Simulation summary

CoNiSi(110) (F4̄3m), 9.5 Å thin film
functional: DFT (PBE)
work function: 4.69 eV

Ba₆GeI₄Si(010) (Fdd2), 3.6 Å thin film
functional: HSE06@PBE
ionization energy: 2.81 eV

Al₃InN₄(010) (Cm), 8.0 Å thin film
functional: DFT (PBEsol)
ionization energy: 5.49 eV

Li₉N₂P (R3̄m)
functional: PET-OMAD-S+D3(BJ) (machine-learned potential)
shear modulus (Hill average): 25.19 GPa
Young's modulus (Hill average): 63.99 GPa
highest zone-centre vibration of the computed cell: 764.2 cm⁻¹
Poisson's ratio (Hill average): 0.270
longitudinal speed of sound in a polycrystal: 7.772 km/s
transverse speed of sound in a polycrystal: 4.363 km/s

TiW(001) (P2₁/m), 15.4 Å thin film
functional: DFT (PBE)
remark: doubtful: it includes the strain energy of another functional's geometry
surface energy: 2.52 J/m2

FeMnNiPt(112̄0) (R3m), 8.0 Å thin film
functional: r2SCAN meta-GGA
remark: not the ground state
net magnetic moment: 1.94 μB/atom

MgO₂Zn(100) (Pmn2₁), 4.9 Å thin film
functional: DFT (PBEsol)
electron affinity: 3.45 eV

AlLiO₂ (P4₁2₁2), N_O defect, dopant: N, 6.25%
functional: DFT (PBE)
lattice constant a: 5.242 Å
lattice constant c: 6.317 Å
mean distance from the doped site to its 4 nearest neighbours: 1.987 Å
change in volume per atom: 1.153 %

MgZnCl4, sheet
functional: HSE06 hybrid DFT
calculated band gap: 6.04 eV

Hf2CSi (Imm2), (100) surface, 4.6 Å film
functional: r2SCAN meta-GGA
mean distance to the nearest neighbour: 2.173 Å
distance between the film's outermost nuclei: 3.447 Å
shortest distance between two atoms: 1.931 Å

Ge₄MoSi₄Ti₂W (C2)
functional: DFT (PBEsol)
volume: 14.3 Å³/atom

HfO₄Si(110) (I4₁/amd), 4.7 Å thin film
functional: HSE06@PBE
calculated band gap: 5.79 eV
measured: bulk HfO4Si (amorphous): band gap = 6.0 eV

monoclinic Ge₂In₂O₇(110), 10.6 Å thin film
functional: HSE06@PBE
electron affinity: 5.66 eV

CaH₄Mg (P2₁/m)
functional: MACE-MPA-0 (machine-learned potential)
formation energy: -0.42 eV/atom

AlBN₂, C_N defect (next to 2 B) in a sheet, on 1 of 16 sublattice sites
functional: DFT (PBE)
lattice constant a: 2.789 Å
lattice constant b: 5.020 Å
height between the outermost atoms: 0.000 Å
mean distance from the doped site to its 2 nearest neighbours: 1.643 Å
change in area per atom: 1.007 %

Al₅As₃InP₃ (P1)
functional: GFN1-xTB (tight binding)
volume: 22.2 Å³/atom